DFT results

BLYP run on V2GaC (11-20) surface (space group R-3m), 5.8 Å film (remark: doubtful: it includes the strain energy of another functional's geometry) finished: specific surface energy = 1.99 J/m²
MACE-MPA-0 (machine-learned potential) run on Ba2Sn3S8 (space group C2/m), Br on the S site (site 2 of 3), 1 in 16 finished: substitution energy = -0.92 eV
r²SCAN run on Fe2ZnAl (space group I4/mmm), neutral Fe vacancy defect, 36-atom cell, from the pure elements finished: defect formation enthalpy ΔHf = 1.24 eV
PBEsol run on YZn3, (001) film, about 10 Å thick finished: lattice parameter along the a axis = 4.309 Å, b = 6.566 Å, avg. NN distance rNN = 2.603 Å, thickness between the outermost atoms = 8.004 Å
r²SCAN run on Ti2TaSn (space group P42/mmc), neutral Ta vacancy defect, 32-atom cell, from the pure elements finished: defect formation enthalpy ΔHf = 1.33 eV
r2SCAN+SOC run on TiMo2GaC2 (space group P63/mmc) finished: density of states within about 0.4 eV of the Fermi energy = 0.421 states/eV per atom
r²SCAN run on CuMoO4-III (100) surface, 13.9 Å film (remark: not the ground state) finished: net magnetization = 0.17 Bohr magnetons per atom
MACE-MPA-0 (machine-learned potential) run on Zr6RuIn (10-10) surface (space group R-3), 11.7 Å film finished: specific surface energy = 1.57 J/m²
r²SCAN run on MnFeSi2 (space group P4/mmm), neutral Mn-on-Si antisite, 32-atom cell, from the pure elements (remark: doubtful: the cells may be in different spin or electronic states, so their differences needn't come from the stated change) finished: defect formation enthalpy ΔHf = -0.36 eV
r2SCAN+rVV10 run on Sb16TeSe5 (space group P2/m) finished: average bond length from Te to its 3 closest atoms = 3.106 Å, average bond length from Se to its 3 closest atoms = 2.885 Å
BEEF-vdW run on CaMgCu (space group P4/nmm), Au on the Cu site, 25% Au finished: density of states within about 0.4 eV of the Fermi energy = 0.574 states/eV per atom
r²SCAN run on ordered Mg0.25Cd0.5Hg0.25S (space group Pm), neutral Hg interstitial, 32-atom cell finished: largest displacement magnitude among host-lattice atoms = 1.555 Å
HSE06 run on NiAuIn2 (11-20) surface (space group P-3m1), 8.3 Å film finished: density of states within about 0.2 eV of the Fermi energy = 0.314 states/eV per atom
r²SCAN run on Cs2Te3 (space group Immm), Sb on the Te site (4-fold site), 1 in 21 finished: net spin magnetization integrated over the cell = 1 μ_B, largest on-site spin moment = 0.372 μ_B
HSE12 run on Rb2Se5 (space group C2/m), (010) surface, 17.0 Å film finished: theoretical direct gap Eg,dir = 1.853 eV
PBEsol run on Fe2PdNi6, (001) film, about 7 Å thick (on the ordered crystal's own axes), with Pt for the outermost Ni finished: workfunction = 4.95 eV